When Li2PrBr3 (lithium praseodymium bromide) (space group No. 160) is calculated with r²SCAN, the average volume per atom is 23.2 A^3/atom. We ran r²SCAN on LaIrSi2 (lanthanum iridium silicide) (space group No. 63) and found that its average volume per atom is 19.5 A^3/atom. When Hf2InB2 (hafnium indium boride) (space group No. 194) is calculated with r²SCAN+rVV10, the average volume per atom is 14.6 A^3/atom. When PtSc6Cl10 (platinum scandium chloride) (space group No. 2) is calculated with r²SCAN+rVV10, the average volume per atom is 23.4 A^3/atom.